First-principles data

PBEsol gives PdAuZn intermetallic [I4mm, tetragonal] (+0.75% isotropic strain within the (001) plane) a DOS near EF (about ±0.2 eV) of 0.304 states/eV per atom, a Fermi velocity averaged over the Fermi surface of 8.642 10⁵ m/s, a strain energy per atom of 0.566 meV per atom and an average in-plane normal stress (+ tensile, − compressive) of 0.519 GPa.
LDA predicts that aluminum diboride (AlB₂) [P6/mmm, hexagonal] has a DOS near EF (about ±0.2 eV) of 0.122 states/eV per atom.
HSE12s predicts that Zr₄AgGa intermetallic [I422, tetragonal] has a DOS near EF (about ±0.2 eV) of 0.864 states/eV per atom.
HSE06 predicts that Ca₃MgN (calcium magnesium nitride) [Pm3̄m, cubic] has a DOS near EF (about ±0.2 eV) of 0.462 states/eV per atom.
SOGGA gives Ti₂ZrN₃ (titanium zirconium nitride) [I4/mmm, tetragonal] (at the lattice parameters of Ti₂NbN₃) a DOS near EF (about ±0.2 eV) of 0.352 states/eV per atom.
PBEsol gives AgHfPd intermetallic [P4/nmm, tetragonal] (remark: doubtful: the average over energy may be far from the value at the Fermi level itself, and can even change the other way) a DOS near EF (about ±0.2 eV) of 0.617 states/eV per atom.
LDA (VWN) predicts that TaPt2Ag [I4/mmm] (on the lattice of HfPt2Ag) has a DOS near EF (about ±0.2 eV) of 0.617 states/eV per atom and a Fermi velocity averaged over the Fermi surface of 2.572 10⁵ m/s.
HSE06 predicts that Sc2AuAg3 [P4mm] has a DOS near EF (about ±0.2 eV) of 0.301 states/eV per atom.
LDA predicts that NbIrCo [P63/mmc] has a DOS near EF (about ±0.2 eV) of 0.761 states/eV per atom.
HSE06 predicts that AsSc₂Te [P6₃/mmc, hexagonal] (-3% isotropic strain within the (0001) plane) has a DOS near EF (about ±0.2 eV) of 0.430 states/eV per atom, a strain energy per atom of 19.65 meV per atom and an average in-plane normal stress (+ tensile, − compressive) of -4.748 GPa.
PBEsol gives WN [Pm-3m] (-2% biaxial strain in the (001) plane) a DOS near EF (about ±0.2 eV) of 0.282 states/eV per atom, a free-carrier plasma energy averaged over all directions of 5.814 eV, a basal-plane Drude plasma energy ħω_p of 5.797 eV, a Drude plasma energy ħω_p along the c axis of 5.848 eV, a product of resistivity and electron mean free path, averaged over directions of 10.48 10⁻¹⁶ Ω m² and a ρ0λ within the basal plane of 10.50 10⁻¹⁶ Ω m².
revTPSS gives Sc₂AuIn intermetallic [P4/mmm, tetragonal] (under 1 GPa pressure) a DOS near EF (about ±0.2 eV) of 0.779 states/eV per atom.
BLYP predicts that TaCuGe (tantalum copper germanide) [P4/nmm, tetragonal] has a DOS near EF (about ±0.2 eV) of 0.210 states/eV per atom.
BEEF-vdW gives ordered WTa₀.₅Nb₀.₅C₂ [Pmmm, orthorhombic] a DOS near EF (about ±0.2 eV) of 0.426 states/eV per atom.
LDA predicts that PbTe₂ (lead telluride) [I4/mcm, tetragonal] (shear strain of +6.75% between the [110] and [001] directions) has a DOS near EF (about ±0.2 eV) of 0.154 states/eV per atom, a strain energy per atom of 9.711 meV per atom and a shearing stress of 1.532 GPa.
SCAN+rVV10 predicts that WCu [Pmmn] has a DOS near EF (about ±0.2 eV) of 0.406 states/eV per atom and a Fermi velocity averaged over the Fermi surface of 5.509 10⁵ m/s.